First-principles data

monoclinic SnS₂ (#14) by r²SCAN+rVV10 -> V/N 29.7 Å^3/atom